[rVV10] ZnSe2C2O6F6 (R-3): bulk modulus = 17 GPa
[GLLB-SC] SrSnS2 (Cm), cell parameters taken from SrSnSe2: theoretical band gap = 1.68 eV
[DFT (LDA)] CdZn3S2Se2 (Amm2): transverse speed of sound in a polycrystal = 2.340 km/s, elastic Debye temperature = 280.6 K
[N12] Tl4H4Te3Se (P1) (remark: doubtful: it includes the strain energy of another functional's geometry): energy of mixing from TlHSe and TlHTe in the P-1 structure = 3.302 meV/atom
[DFT-r2SCAN] AgGa2SbSe2 (I-4m2), cell parameters taken from AgGa2AsSe2: mean distance to the nearest neighbour = 2.467 Å, mean distance from the Sb site to its 4 nearest neighbours = 2.540 Å
[DFT-PBEsol] VCo3Al2 (P4/mmm), +2.4% uniaxial strain along [001], other dimensions held: theoretical band gap = 0.00 eV
[DFT-PBEsol] Ca2SrSn2O7 (I4/mmm): volume = 13.5 Å³/atom
[DFT-PBEsol] Sr6ZrO8 (Fm-3m), +4.5% uniaxial strain along [111] (remark: without LO-TO splitting): highest zone-center phonon frequency = 556 cm-1